Calculated properties

* B substituting for Si at the coincidence interface of tetragonal WSi2(110) with Ta-terminated WC-type TaN(0001), one solute atom per 0.71 nm², matched at 4:9 surface cells, rotated by 0.2°, TaN strained by 3.1% and 2.3%: r2SCAN (remark: not checked against measurements; an idealized interface, with no sites tried inside the TaN) energy change on moving the solute from a substitutional site in bulk WSi$_2$ to the most stable segregation site -1.01 eV
* Al replacing Si at the (211) twin in C11b-structured WSi$_2$, on a Si site at a distance of 2.5 Å from the grain boundary plane, 1 solute atom per 0.85 nm² of boundary: r2SCAN (remark: not checked against measurements) energy of the segregated solute minus that of the solute on a substitutional site in bulk WSi$_2$ -0.07 eV
* substitutional Cl on Si sites at the WSi$_2$(110)/TiN(111) interface (tetragonal WSi$_2$, N-terminated TiN), on the most open Si position, 1 solute per 0.71 nm², 4:9 surface-cell ratio, 0.2° in-plane rotation, TiN under 1.2% and 0.4% strain: r2SCAN (remark: not checked against measurements; an idealized interface, with no sites tried inside the TiN) energy of the segregated solute minus that of the solute on a substitutional site in bulk WSi$_2$ -3.14 eV
* Cl substituting for Si at the coincidence interface of tetragonal WSi2(110) with Si-terminated 3C-SiC(111), substituting on the most compressed Si site, one solute atom per 0.71 nm², matched at 4:9 surface cells, rotated by 0.2°, SiC strained by -1.7% and -2.5%: r2SCAN (remark: not checked against measurements; an idealized interface, with no sites tried inside the SiC) energy of the segregated solute minus that of the solute on a substitutional site in bulk WSi$_2$ -0.92 eV